First-principles data

[LC-ωPBE-D3(BJ)/SMD//B3LYP-D4 with no outer waters] aqueous conversion of [Sn(NO3)(OH)(H2O)] (roughly pyramidal, with the ion at the apex, singlet, ligand bound by 2 O) to [Sn(NO3)(OH)(H2O)2] (seesaw, singlet, ligand bound by 1 O), balanced by liquid water; ligand, in any protonation state: nitrate (remark: not checked against measurements): standard free energy change ΔG° at 25 °C = 8.5 kJ/mol
[PBE0-D3(BJ)/SMD//B3LYP-D4 with no outer waters] the aqueous conversion of [WF2(OH)4]²⁻ (octahedral, triplet) to [WO2F2]²⁻ (square planar, singlet), balanced by liquid water (remark: not checked against measurements): standard free energy change ΔG° at 25 °C = 11.0 kJ/mol